Q: What does HSE06@PBE give for a nanosheet of sodium hexachloroniobate (-3% biaxial strain in its plane)?
A: The IP is 8.54 eV.

Q: What does GGA-PBEsol give for a sheet of GeBiSbTe4 (remark: doubtful)?
A: The IP is 4.59 eV.

Task: estimate the GGA-PBE result for a nanosheet of O1 Te1 W1.
Answer: IP 3.88 eV

Task: estimate the r²SCAN result for a nanosheet of Hf2 Pt1 S5 Se1 (remark: doubtful).
Answer: IP 6.27 eV

Q: What does GGA-PBEsol give for a sheet of HfSeTe (+3% biaxial strain in its plane) (remark: doubtful)?
A: The IP is 4.80 eV.

Q: What does WC give for a nanosheet of Mo1 Se1 Te1?
A: The IP is 5.02 eV.

Q: What does BLYP give for a sheet of HfTe2I2?
A: The IP is 5.08 eV.

Q: What does HSE give for a nanosheet of cobalt chloride (+4% uniaxial strain along a shortest lattice vector)?
A: The IP is 8.18 eV.

Q: What does LDA give for a nanosheet of chromium(III) chloride (+2% biaxial strain in its plane)?
A: The IP is 6.50 eV.

Q: What does GGA-PBE give for a nanosheet of Ga1 Ge2 S5 Sb1 (on the lattice of ScGe2SbS5) (remark: doubtful)?
A: The IP is 5.86 eV.

Q: What does LDA give for a nanosheet of tin disulfide (+1.5% biaxial strain in its plane)?
A: The IP is 7.00 eV.

Q: What does LDA give for a nanosheet of S1 Se1 Ti1 (on the lattice of HfSSe) (remark: doubtful)?
A: The IP is 5.86 eV.

Q: What does r2SCAN+rVV10 give for a sheet of BiSb3Se4Te2 (+1.6% biaxial strain in its plane)?
A: The IP is 5.90 eV.

Task: estimate the r²SCAN result for a nanosheet of lead tin chloride PbSnCl4 (+1% uniaxial strain along a shortest lattice vector).
Answer: IP 7.02 eV

Task: estimate the r2SCAN+rVV10 result for a nanosheet of Mo1 S1 Se1 (remark: doubtful).
Answer: IP 6.22 eV

Task: estimate the GGA-PBE result for a nanosheet of indium monosulfide (+1.5% uniaxial strain in its plane, at right angles to a shortest lattice vector, other dimensions held).
Answer: IP 6.29 eV

Q: What does HSE06@PBE give for a nanosheet of Mo2 S3 Se1 (+1% biaxial strain in its plane) (remark: doubtful)?
A: The IP is 5.70 eV.

Task: estimate the r²SCAN result for a nanosheet of Hf1 S1 Se1.
Answer: IP 6.14 eV

Q: What does PW91 give for a nanosheet of antimony selenide (on the lattice of Sb2S3)?
A: The IP is 5.09 eV.

Q: What does HSE06+D3(BJ) give for a sheet of BiTeCl (-1.6% uniaxial strain along a shortest lattice vector) (remark: doubtful)?
A: The IP is 6.23 eV.

Task: estimate the GGA-PBEsol result for a nanosheet of tungsten molybdenum oxide WMoO6 (-1.5% biaxial strain in its plane) (remark: doubtful).
Answer: IP 8.17 eV

Task: estimate the GGA-PBEsol result for a nanosheet of Bi1 Sb1 Sn1 Te4.
Answer: IP 5.15 eV

Q: What does PW91 give for a sheet of VReSe2S2 (remark: doubtful)?
A: The IP is 5.29 eV.

Q: What does LDA give for a nanosheet of molybdenum tungsten sulfide MoWS4 (+1.5% biaxial strain in its plane)?
A: The IP is 6.04 eV.